Calculated properties

| formula | space group | functional | result |
|---|---|---|---|
| monoclinic Ti3Co3Pt2Al2 | C2/m | r2SCAN | average distance from Pt to its 13 nearest neighbors 2.782 Å |
| orthorhombic Pd2Ni3PtSi4 | Amm2 | r2SCAN | average distance from Pt to its 13 nearest neighbors 2.713 Å |
| monoclinic Ti3Co3NiPtAl2 | Cm | r2SCAN | average distance from Pt to its 13 nearest neighbors 2.763 Å; average distance from Ni to its 13 nearest neighbors 2.729 Å |